Crystal	System	Method	Remark	Result
the reaction CCCH2CH(O)O* → CCCHCH(O)O* + H* on W(110)	-	optB88-vdW//rev-vdW-DF2	the same calculation in rev-vdW-DF2 missed its lab check	activation barrier from the adsorbed reactant 1.12 eV
loss of one H atom from adsorbed CH3CCHCCH2 to the Co/Si-terminated CoSi(100) surface, leaving CH3CCHCCH* and H*	-	RPBE//rev-vdW-DF2	-	activation barrier from the adsorbed reactant 0.31 eV
decomposition of surface-bound COOH to surface-bound CO and OH on aluminum-terminated Al3Ti(110)	-	RPBE//rev-vdW-DF2	-	activation barrier from the adsorbed reactant 0.60 eV
reaction RhCp(CO)2* → Rh(CO)2* + (Cp)* on Rh(111) precovered with 5.7 NH per nm²	A = 1.57 nm²	r²SCAN+rVV10//rev-vdW-DF2	the same calculation in rev-vdW-DF2 missed its lab check on clean surfaces' barriers; the barrier may be too high, as the path starts above the reactants' lowest state; DFT didn't follow the whole path; the slab's lower magnetic state isn't used	activation barrier from the adsorbed reactant 0.99 eV; energy of the transition state relative to the gas-phase reactant -1.94 eV
IrF* dissociation to Ir* + F* at the Al/Ir-terminated IrAl(110) surface	-	rev-vdW-DF2	this method missed its lab check	activation barrier from the adsorbed reactant 1.03 eV
the reaction SiHN(C(CH3)(NCH(CH3)2))(CH(CH3)2)* → SiN(C(CH3)(NCH(CH3)2))(CH(CH3)2)* + H* on Ni/Si-terminated NiSi(111)	-	optB88-vdW//rev-vdW-DF2	the same calculation in rev-vdW-DF2 missed its lab check; the surface itself rearranges	activation barrier from the adsorbed reactant 0.06 eV
surface reaction SiClOH_ads → OH_ads + SiCl_ads on tetragonal MoSi2(112), Si termination	-	optB88-vdW//rev-vdW-DF2	the same calculation in rev-vdW-DF2 missed its lab check; the surface itself rearranges	activation barrier from the adsorbed reactant 0.42 eV
elementary step N2* → 2N* on the Mo(110) surface	-	RPBE//rev-vdW-DF2	-	activation barrier from the adsorbed reactant 0.59 eV; energy of the transition state relative to the gas-phase reactant -0.19 eV
reaction Ir(cod)* → Ir* + cod* on Si-terminated IrSi(011) (axes b < a < c)	cod: 1,5-cyclooctadiene	RPBE//rev-vdW-DF2	only an estimate, as no saddle converged	activation barrier from the adsorbed reactant 2.24 eV
CH3CH* ⟶ CH3C* + H* at the Ni-terminated (100) facet of δ-phase Ni2Si (lattice constants b < a < c)	-	r²SCAN+rVV10//rev-vdW-DF2	the same calculation in rev-vdW-DF2 missed its lab check	activation barrier from the adsorbed reactant 0.73 eV
the reaction CH3C(C)CH2* → CH3C(C)CH* + H* on Ru(10-11)	-	rev-vdW-DF2	this method missed its lab check	activation barrier from the adsorbed reactant 0.29 eV
reaction Ru(EtCp)2* → Ru(EtCp)* + (EtCp)* on Ru/Si-terminated CsCl-type RuSi(110)	-	r²SCAN+rVV10//rev-vdW-DF2	the same calculation in rev-vdW-DF2 missed its lab check; the saddle is mainly another motion than the bond's breaking	activation barrier from the adsorbed reactant 2.13 eV; energy of the transition state relative to the gas-phase reactant 1.06 eV
reaction Co(cyclo[CCHCHCHCH])(Cp)* → Co(Cp)* + cyclo[CCHCHCHCH]* on Co(0001)	-	RPBE//rev-vdW-DF2	the saddle has no imaginary mode on a rigid slab	activation barrier from the adsorbed reactant 0.68 eV
elementary step cyclo[CH2CH2CH2CH2CH2CH2CHCH]* → cyclo[CH2CH2CH2CHCH2CH2CHCH]* + H* on the Cu(111) surface	-	r²SCAN+rVV10//rev-vdW-DF2	the same calculation in rev-vdW-DF2 missed its lab check	activation barrier from the adsorbed reactant 1.62 eV; energy of the transition state relative to the gas-phase reactant 0.52 eV
the reaction Mo(CO)3* → Mo(CO)2* + CO* on Mo/N-terminated β-Mo2N(001)	-	optB88-vdW//rev-vdW-DF2	the same calculation in rev-vdW-DF2 missed its lab check; the saddle has no imaginary mode on a rigid slab	activation barrier from the adsorbed reactant 0.29 eV
reaction Al(dmap)I2* → Al(dmap)I* + I* on Al-terminated θ-CuAl2(001)	dmap: 1-dimethylamino-2-propoxide	rev-vdW-DF2	this method missed its lab check	activation barrier from the adsorbed reactant 0.05 eV; energy of the transition state relative to the gas-phase reactant -2.10 eV
loss of one Cl atom from adsorbed AlClI to the Al/Sc-terminated Al3Sc(111) surface, leaving AlI* and Cl*	-	RPBE//rev-vdW-DF2	-	activation barrier from the adsorbed reactant 0.17 eV
loss of one H atom from adsorbed CH2NH2 to the Co/Si-terminated CoSi2(110) surface, leaving CHNH2* and H*	-	r²SCAN+rVV10//rev-vdW-DF2	the same calculation in rev-vdW-DF2 missed its lab check	activation barrier from the adsorbed reactant 1.04 eV
reaction TaH3(Cp)* → TaH3* + (Cp)* on N-terminated ε-TaN(10-11)	-	rev-vdW-DF2	this method missed its lab check; a much lower path may exist; DFT didn't follow the whole path	activation barrier from the adsorbed reactant 1.83 eV
elementary step cyclo[CH2CH2CH2CH2CH2CH2CH2CH]* → cyclo[CH2CH2CH2CH2CH2CH2CHCH]* + H* on the Ir(211) surface	-	RPBE//rev-vdW-DF2	-	activation barrier from the adsorbed reactant 0.12 eV
SiBr3N(CH3)2* → SiBr2N(CH3)2* + Br* on the Si-terminated C54-TiSi2(111) surface	-	r²SCAN+rVV10//rev-vdW-DF2	the same calculation in rev-vdW-DF2 missed its lab check	activation barrier from the adsorbed reactant 0.67 eV; energy of the transition state relative to the gas-phase reactant -0.07 eV
the reaction Ti(CH3CH(CH3)O)4(NH)* → Ti(CH3CH(CH3)OH)(CH3CH(CH3)O)3N* on N/Ti-terminated TiN(100)	-	optB88-vdW//rev-vdW-DF2	the same calculation in rev-vdW-DF2 missed its lab check	activation barrier from the adsorbed reactant 1.42 eV
reaction Ti(N(CH3)2)2Cl2* → Ti(N(CH3)2)2Cl* + Cl* on Al-terminated γ-TiAl(110)	-	optB88-vdW//rev-vdW-DF2	the same calculation in rev-vdW-DF2 missed its lab check	activation barrier from the adsorbed reactant 0.56 eV; energy of the transition state relative to the gas-phase reactant -1.84 eV
the reaction cyclo[CH(SiH)CHCHCHCH]* → (Cp)* + SiH* on Si-terminated MnP-type RhSi(011) (axes b < a < c)	-	optB88-vdW//rev-vdW-DF2	the same calculation in rev-vdW-DF2 missed its lab check	activation barrier from the adsorbed reactant 0.71 eV